Computed values

Compound	Space group	Method	Result
TiNi<sub>4</sub>Ir	C2/m	r²SCAN	mean Bader basin volume (Ti) 8.8 Å³; mean Bader basin volume (Ni) 11.2 Å³; mean Bader basin volume (Ir) 17.0 Å³
Ac<sub>3</sub>Re<sub>2</sub>O<sub>10</sub>	C2/m	r²SCAN	mean Bader basin volume (Ac) 20.8 Å³; mean Bader basin volume (Re) 9.5 Å³; mean Bader basin volume (O) 13.2 Å³
Fe<sub>3</sub>Rh<sub>3</sub>Ir<sub>2</sub>	Pmmm	r²SCAN	mean Bader basin volume (Fe) 9.7 Å³; mean Bader basin volume (Rh) 14.7 Å³; mean Bader basin volume (Ir) 17.1 Å³
Mg2Au2Zn	Immm	r²SCAN	mean Bader basin volume (Mg) 6.6 Å³; mean Bader basin volume (Au) 31.2 Å³; mean Bader basin volume (Zn) 16.8 Å³
CsBiP<sub>2</sub>S<sub>6</sub>	P2<sub>1</sub>	r2SCAN+rVV10	mean Bader basin volume (Cs) 36.7 Å³; mean Bader basin volume (Bi) 22.5 Å³; mean Bader basin volume (P) 11.0 Å³; mean Bader basin volume (S) 30.1 Å³
EuAlB<sub>3</sub>O<sub>7</sub>	Cmme	r²SCAN	mean Bader basin volume (Eu) 17.0 Å³; mean Bader basin volume (Al) 3.3 Å³; mean Bader basin volume (B) 1.2 Å³; mean Bader basin volume (O) 11.7 Å³
K<sub>3</sub>BiPu<sub>3</sub>Se<sub>8</sub>	R-3m	r2SCAN+rVV10	mean Bader basin volume (K) 21.9 Å³; mean Bader basin volume (Bi) 24.2 Å³; mean Bader basin volume (Pu) 21.1 Å³; mean Bader basin volume (Se) 38.6 Å³
Ba<sub>2</sub>Pd<sub>6</sub>PtSb	C2/m	r²SCAN	mean Bader basin volume (Ba) 26.3 Å³; mean Bader basin volume (Pd) 21.2 Å³; mean Bader basin volume (Pt) 25.1 Å³; mean Bader basin volume (Sb) 23.3 Å³
Co3Mn3Nb2O16	P1	r2SCAN+U	mean Bader basin volume (Co) 7.1 Å³; mean Bader basin volume (Mn) 6.7 Å³; mean Bader basin volume (Nb) 9.2 Å³; mean Bader basin volume (O) 12.2 Å³
BaAc<sub>2</sub>TiN<sub>4</sub>	Cmcm	r²SCAN	mean Bader basin volume (Ba) 27.6 Å³; mean Bader basin volume (Ac) 23.3 Å³; mean Bader basin volume (Ti) 9.2 Å³; mean Bader basin volume (N) 18.8 Å³
Ca<sub>5</sub>Al<sub>2</sub>P<sub>6</sub>	Pbam	r²SCAN	mean Bader basin volume (Ca) 13.6 Å³; mean Bader basin volume (Al) 7.0 Å³; mean Bader basin volume (P) 33.9 Å³
MnGaSn	I4/mmm	r²SCAN	mean Bader basin volume (Mn) 13.4 Å³; mean Bader basin volume (Ga) 18.5 Å³; mean Bader basin volume (Sn) 24.8 Å³
Gd2Te4O11	C2/c	r²SCAN	mean Bader basin volume (Gd) 13.9 Å³; mean Bader basin volume (Te) 17.7 Å³; mean Bader basin volume (O) 14.0 Å³
C<sub>16</sub>H<sub>13</sub>N<sub>3</sub>O<sub>4</sub>	P-1	r2SCAN+rVV10	mean Bader basin volume (C) 9.1 Å³; mean Bader basin volume (H) 5.8 Å³; mean Bader basin volume (O) 16.0 Å³; mean Bader basin volume (N) 14.5 Å³
GeP	P-3m1	r2SCAN+rVV10	mean Bader basin volume (Ge) 17.9 Å³; mean Bader basin volume (P) 25.8 Å³
Pt<sub>2</sub>AgB<sub>2</sub>	I4/mmm	r²SCAN	mean Bader basin volume (Pt) 18.1 Å³; mean Bader basin volume (Ag) 16.2 Å³; mean Bader basin volume (B) 5.7 Å³
Sc4NiPdCu2	R-3m	r²SCAN	mean Bader basin volume (Sc) 11.2 Å³; mean Bader basin volume (Ni) 22.5 Å³; mean Bader basin volume (Pd) 25.8 Å³; mean Bader basin volume (Cu) 20.7 Å³
Y<sub>3</sub>O<sub>2</sub>F<sub>5</sub>	Pnma	r²SCAN	mean Bader basin volume (Y) 12.0 Å³; mean Bader basin volume (O) 13.5 Å³; mean Bader basin volume (F) 13.3 Å³
RaUS<sub>3</sub>	Pnma	r2SCAN+rVV10	mean Bader basin volume (Ra) 31.6 Å³; mean Bader basin volume (U) 19.3 Å³; mean Bader basin volume (S) 31.3 Å³
CeVO3	P21/c	r2SCAN+U	mean Bader basin volume (Ce) 16.8 Å³; mean Bader basin volume (V) 7.6 Å³; mean Bader basin volume (O) 11.9 Å³
Tl<sub>2</sub>UZrO<sub>6</sub>	Fm-3m	r²SCAN	mean Bader basin volume (Tl) 23.5 Å³; mean Bader basin volume (U) 13.9 Å³; mean Bader basin volume (Zr) 10.3 Å³; mean Bader basin volume (O) 13.3 Å³
C40H28N2NiO6	P-1	r2SCAN+rVV10	mean Bader basin volume (N) 12.9 Å³; mean Bader basin volume (H) 6.6 Å³; mean Bader basin volume (Ni) 9.1 Å³; mean Bader basin volume (C) 10.4 Å³; mean Bader basin volume (O) 13.9 Å³
PdSBr<sub>2</sub>	P-1	r2SCAN+rVV10	mean Bader basin volume (Pd) 17.9 Å³; mean Bader basin volume (S) 19.9 Å³; mean Bader basin volume (Br) 30.8 Å³
La<sub>3</sub>InSn<sub>6</sub>	Cmmm	r²SCAN	mean Bader basin volume (La) 23.8 Å³; mean Bader basin volume (In) 25.5 Å³; mean Bader basin volume (Sn) 31.8 Å³
CeZnGeO	P4/nmm	r²SCAN	mean Bader basin volume (Ce) 18.1 Å³; mean Bader basin volume (Zn) 15.2 Å³; mean Bader basin volume (Ge) 24.4 Å³; mean Bader basin volume (O) 12.0 Å³
RuAgSb<sub>6</sub>	C2/m	r2SCAN+rVV10	mean Bader basin volume (Ru) 19.8 Å³; mean Bader basin volume (Ag) 20.8 Å³; mean Bader basin volume (Sb) 28.3 Å³
Ca<sub>3</sub>CuAg	P2<sub>1</sub>/m	r²SCAN	mean Bader basin volume (Ca) 17.9 Å³; mean Bader basin volume (Cu) 32.0 Å³; mean Bader basin volume (Ag) 53.7 Å³
Cu7Mn11O24	P1	r2SCAN+U	mean Bader basin volume (Cu) 11.8 Å³; mean Bader basin volume (Mn) 7.4 Å³; mean Bader basin volume (O) 11.5 Å³
TiVSb	Pmmn	r²SCAN	mean Bader basin volume (Ti) 12.3 Å³; mean Bader basin volume (V) 13.4 Å³; mean Bader basin volume (Sb) 28.0 Å³
BaNiF<sub>5</sub>	Immm	r2SCAN+U	mean Bader basin volume (Ba) 22.6 Å³; mean Bader basin volume (Ni) 7.2 Å³; mean Bader basin volume (F) 12.8 Å³
DyCo2In	Pmma	r²SCAN	mean Bader basin volume (Dy) 17.4 Å³; mean Bader basin volume (Co) 14.3 Å³; mean Bader basin volume (In) 26.1 Å³
orthorhombic francium zinc titanium sulfide Fr2ZnTiS4	Fddd	r2SCAN+rVV10	mean Bader basin volume (Fr) 43.1 Å³; mean Bader basin volume (Zn) 13.2 Å³; mean Bader basin volume (Ti) 9.9 Å³; mean Bader basin volume (S) 35.4 Å³